Simulation summary

Calculations on Cs3RbAg2P2 (Pm) with SevenNet-l3i5 (machine-learned potential) yield a shear modulus (Hill average) of 5.49 GPa, a Young's modulus (Hill average) of 14.38 GPa, a Poisson's ratio (Hill average) of 0.310, a longitudinal speed of sound in a polycrystal of 2.131 km/s, a transverse speed of sound in a polycrystal of 1.118 km/s and an elastic Debye temperature of 112.8 K.
Calculations on Sr2MnZnO2Se2 (Cm) with PBEsol yield a shear modulus (Hill average) of 27.74 GPa, a Young's modulus (Hill average) of 72.22 GPa, a highest zone-centre vibration of the computed cell of 606.5 cm⁻¹, a largest spin moment on one atom of 3.578 μB, a Poisson's ratio (Hill average) of 0.302 and a longitudinal speed of sound in a polycrystal of 4.431 km/s.
With MACE-MPA-0 (machine-learned potential), we obtain for the scandium bismuth silver selenide Sc3Bi2AgSe8 (R3m) a shear modulus (Hill average) of 8.47 GPa, a Young's modulus (Hill average) of 23.84 GPa, an elastic constant C11 of 55.68 GPa, an elastic constant C12 of 33.98 GPa, an elastic constant C13 of 36.50 GPa and an elastic constant C33 of 63.06 GPa.
Calculations on Ba2ZnO2Cl2 (C2/m) with SevenNet-l3i5 (machine-learned potential) yield a shear modulus (Hill average) of 13.97 GPa, a Young's modulus (Hill average) of 36.89 GPa, a Poisson's ratio (Hill average) of 0.320, a longitudinal speed of sound in a polycrystal of 3.521 km/s, a transverse speed of sound in a polycrystal of 1.810 km/s and an elastic Debye temperature of 207.4 K.